monoclinic Ag₂CdGeSe₂Te₂ (C2) by HSE06 -> calculated maximum bandgap in the neighbourhood of the Fermi energy 0.755 eV, calculated gap between the highest occupied and lowest unoccupied levels 0.755 eV